formula, theory, remark, result
"SiC glass (atomic ratio Si:C = 11:89, 3.020 g/cc)", r2SCAN+rVV10, a learned potential made the glass; this method failed its lab check; its conductivities tend to be low, Allen–Feldman κ at 600 K 2.42 W/(m K)
lutetium tantalum oxide glass (Ta/(Lu+Ta) = 0.5), r2SCAN+rVV10, a learned potential made the glass; this method failed its lab check; its conductivities tend to be low, Allen–Feldman κ at 100 K 0.354 W/(m K); Allen–Feldman κ at 150 K 0.469 W/(m K); Allen–Feldman κ at 200 K 0.555 W/(m K); Allen–Feldman κ at 250 K 0.620 W/(m K); Allen–Feldman κ at 400 K 0.727 W/(m K); Allen–Feldman κ at 500 K 0.760 W/(m K)
"In–Ge–P–Se glass (20 at.% In, 21 at.% Ge, 12 at.% P and 47 at.% Se)", r2SCAN+rVV10, a learned potential made the glass; this method failed its lab check; its conductivities tend to be low, Allen–Feldman κ at 600 K 0.210 W/(m K)
amorphous C56Si44 at 2.537 g/cm³, r2SCAN+rVV10, a learned potential made the glass; the glass is under strong stress; this method failed its lab check; its conductivities tend to be low, Allen–Feldman κ at 100 K 0.505 W/(m K); Allen–Feldman κ at 150 K 0.789 W/(m K); Allen–Feldman κ at 200 K 0.987 W/(m K); Allen–Feldman κ at 250 K 1.12 W/(m K); Allen–Feldman κ at 400 K 1.32 W/(m K); Allen–Feldman κ at 500 K 1.38 W/(m K)
W-doped In₂O₃ glass (12 cation % W), r2SCAN+rVV10, a learned potential made the glass; this method failed its lab check; its conductivities tend to be low, Allen–Feldman κ at 600 K 0.825 W/(m K)
Ge–S glass (18 at.% Ge and 82 at.% S), r2SCAN+rVV10, a learned potential made the glass; this method failed its lab check; its conductivities tend to be low, Allen–Feldman κ at 600 K 0.169 W/(m K)
"silicon calcium aluminum oxide glass (Ca/(Si+Ca+Al) = 0.16, Al/(Si+Ca+Al) = 0.11)", r2SCAN+rVV10, a learned potential made the glass; this method failed its lab check; its conductivities tend to be low, Allen–Feldman κ at 600 K 1.03 W/(m K)
amorphous Si65Al35 oxynitride with 22% N, r2SCAN+rVV10, a learned potential made the glass; this method failed its lab check; its conductivities tend to be low, Allen–Feldman κ at 600 K 1.38 W/(m K)
"lanthanum titanium zirconium hafnium oxide glass (Ti/(La+Ti+Zr+Hf) = 0.23, Zr/(La+Ti+Zr+Hf) = 0.16, Hf/(La+Ti+Zr+Hf) = 0.12)", r2SCAN+rVV10, a learned potential made the glass; this method failed its lab check; its conductivities tend to be low, Allen–Feldman κ at 600 K 0.921 W/(m K)
Zn-doped In₂O₃ glass (19 cation % Zn), r2SCAN+rVV10, a learned potential made the glass; this method failed its lab check; its conductivities tend to be low, Allen–Feldman κ at 600 K 0.916 W/(m K)
"HfAlSiZrON glass (28.6 at.% Hf, 5.3 at.% Al, 1.9 at.% Si, 1.9 at.% Zr, 41.8 at.% O and 20.6 at.% N)", r2SCAN+rVV10, a learned potential made the glass; this method failed its lab check; its conductivities tend to be low, Allen–Feldman κ at 100 K 0.379 W/(m K); Allen–Feldman κ at 150 K 0.526 W/(m K); Allen–Feldman κ at 200 K 0.643 W/(m K); Allen–Feldman κ at 250 K 0.732 W/(m K); Allen–Feldman κ at 400 K 0.882 W/(m K); Allen–Feldman κ at 500 K 0.929 W/(m K)
"Si–Te–Se glass (5 at.% Si, 49 at.% Te and 46 at.% Se)", r2SCAN+rVV10, a learned potential made the glass; this method failed its lab check; its conductivities tend to be low, Allen–Feldman κ at 600 K 0.133 W/(m K)